crystal & space group & case & experiment & theory & remark & result \\
\hline
Ca$_2$In$_4$S$_5$O$_3$ & Cm, no. 8 & - & - & DFT (PBEsol) & - & bulk modulus 76 GPa \\
Ga2NAs & P3m1 & +1.5% biaxial strain in the (11-20) plane, other dimensions held & - & r2SCAN meta-GGA & without LO-TO splitting & highest Γ-point phonon frequency 604 cm^-1 \\
K$_3$F$_2$Br & Immm, no. 71 & +1.5% uniaxial strain along [100] & - & HSE06 hybrid DFT & - & lowest zone-centre optic mode frequency (negative when imaginary) 47.31 cm^-1 \\
CdGa$_2$Se$_4$ & P-42m, no. 111 & on the lattice of MgGa2Se4 & unstrained CdGa2Se4 (I-4): band gap 2.43 eV (single crystal, photoelectric measurements) & HSE06 hybrid DFT & - & calculated energy band gap 2.03 eV \\
FrCs$_2$ScF$_6$ & I4/m, no. 87 & - & - & PET-MAD-S 1.6 (machine-learned potential) & doubtful: the cell and its end members may not have kept one structure & energy relative to the composition-weighted average of Fr$_3$ScF$_6$ and Cs$_3$ScF$_6$ in their I4/m forms 12.52 meV/atom \\
PbSi5C6 & C222 & - & - & RS-DDH & - & calculated energy band gap 2.30 eV \\
MgAgInGa & Cm & - & - & PBEsol+D3 & - & DOS within ~0.2 eV of E$_F$ 0.273 states/eV per atom; mean magnitude of the group velocity on the Fermi surface 9.945 10⁵ m/s \\
Al$_4$SnSiTe$_2$ & I-4, no. 82 & on the lattice of Al4SnSiSe2 & - & DFT (PBEsol) & doubtful & relative permittivity ε$_r$ (electronic contribution, averaged over directions) 12.06; zero-frequency electronic refractive index (directional average) 3.473 \\
Ca$_2$Pd$_2$Zn & C2/m, no. 12 & - & - & r2SCAN meta-GGA & - & cell parameter a 7.118 angstrom; b-axis length 8.762 angstrom; c 4.226 angstrom; volumetric mass density 5.607 g/cm³; average nearest-neighbor distance ⟨d$_{NN}$⟩ 2.752 angstrom; average distance between Zn and its 4 nearest neighbours 2.572 angstrom \\
SrFe$_2$S$_4$ & I4/m, no. 87 & on the lattice of BaFe2S4 & - & HSE03 & without LO-TO splitting & highest Γ-point phonon frequency 399 cm^-1 \\
Cd3Sn3Bi2AsSb3 & Cm & - & - & r2SCAN meta-GGA & - & atomic volume 34.9 Å^3/atom \\
Mg$_3$Zn$_3$S$_2$Se$_4$ & Cm, no. 8 & - & - & DFT (PBEsol) & - & atomic volume 23.1 Å^3/atom \\
ZrF4 & Fddd & on the lattice of PtF4 & - & r2SCAN meta-GGA & without LO-TO splitting & highest Γ-point phonon frequency 551 cm^-1 \\
WSiC$_2$ & Pmc2$_1$, no. 26 & - & - & SevenNet-0 (machine-learned potential) & - & Voigt–Reuss–Hill shear modulus 72.00 GPa; Young's modulus (Voigt–Reuss–Hill average) 194.1 GPa; ν (Hill average) 0.348; longitudinal acoustic velocity (polycrystalline average) 5.867 km s⁻¹; isotropic aggregate V$_S$ 2.834 km s⁻¹; Debye temperature derived from elastic moduli 427.4 K \\
PtCu4 & I4/m & - & - & r2SCAN+rVV10 & - & ΔE$_f$ -0.11 eV atom⁻¹ \\
SrCo3Ga2 & P6/mmm & on the lattice of SrIr3Ga2 & - & r2SCAN meta-GGA & - & calculated energy band gap 0.00 eV \\